CHGNet 0.3.0+D3(BJ) (machine-learned potential) predicts that GeSiN2O (Cm, #8) (biaxial ε∥ = +2%, (001) plane) has a strain energy of 5.158 meV/atom and a mean biaxial stress (tension positive) of 3.377 GPa.

Buckingham (force field) predicts that anatase TiO2 (biaxial ε∥ = -1%, (001) plane) has a strain energy of 3.091 meV/atom and a mean biaxial stress (tension positive) of -4.408 GPa.

MACE-MPA-0+D3(BJ) (machine-learned potential) predicts that wolframite-type MgWO4 (P2/c) (-3% biaxial strain in the (010) plane) has a strain energy of 16.74 meV/atom and a mean biaxial stress (tension positive) of -8.187 GPa.

MACE-MPA-0 (machine-learned potential) gives CoFeNi2 (P4mm, #99) (uniaxially strained by +2% along [001], zero transverse strain) a strain energy of 3.891 meV/atom and a longitudinal stress in uniaxial tension (+) or compression (−) of 5.462 GPa.

CHGNet 0.3.0 (machine-learned potential) predicts that MgZnCd2O4 (Cmc2_1, #36) (biaxial ε∥ = -1.2%, (010) plane) has a strain energy of 1.410 meV/atom and a mean biaxial stress (tension positive) of -1.250 GPa.

PET-OMat-S (machine-learned potential) gives a sheet of HfTaSe4 (+1% biaxial strain in its plane) a strain energy of 1.945 meV/atom and a mean in-plane 2D stress (positive = tensile) of 0.801 N/m.

PET-OMAD-S (machine-learned potential) gives beta-Cr2N ((0001) biaxial strain, ε∥ = +1.5%, ε⊥ = 0) a strain energy of 7.413 meV/atom and a mean biaxial stress (tension positive) of 8.120 GPa.

PBEsol gives a free-standing 2D crystal of In4Ga2Se5S (strained +1.5% along both in-plane axes) a strain energy of 3.216 meV/atom and a mean in-plane 2D stress (positive = tensile) of 1.090 N/m.